Computed values

Q: What does HSE06 with spin-orbit coupling where it matters, over all directions give for ScAl7N8 (space group Cm)?
A: The effective mass of electrons is 0.32 m₀.

Task: estimate the HSEsol result for Li2CdGeO4 (space group I-42m).
Answer: calculated electronic band gap 3.95 eV

Q: What does r2SCAN give for Na2Ba2(O2)3 (space group P2_1/c)?
A: The mean atomic volume is 15.2 Å3/atom.

Q: What does r2SCAN+rVV10 give for Ag2HgGeTe4 (space group P-42m)?
A: The shear modulus μ is 11 GPa and the E is 32 GPa.

Q: What does r2SCAN give for a (010) slab of Mg2GeSiN4 (space group Pc) (remark: on (010), C next to Mg, H to Mg and N)?
A: The r2SCAN E_act for surface dissociation of CH4 (gas-phase initial state) is 0.29 eV, the r2SCAN CH4* dissociation barrier is 0.52 eV and the r2SCAN transition-state energy for CH4 dissociation is 0.29 eV.

Task: estimate the r2SCAN result for MoMnP (space group P-62m).
Answer: volumetric mass density 7.88 g/cm³, energy relative to competing phases 21 meV per atom, cohesion energy 4.57 eV/atom and DOS(EF) 0.45 per eV per atom

Task: estimate the r2SCAN+rVV10 result for LuMg2O2(BO3) (space group Pbam).
Answer: volumetric mass density 5.48 g/cm³, energy relative to competing phases 66 meV per atom and cohesion energy 6.34 eV/atom

Q: What does G₀W₀@r2SCAN (with r2SCAN's spin-orbit coupling added) give for NbCl5 (space group C2/m)?
A: The calculated minimum direct band gap (G0W0+SOC) is 4.22 eV and the calculated energy difference between the lowest direct and fundamental quasiparticle gaps (G₀W₀ including spin–orbit coupling) is 0.03 eV.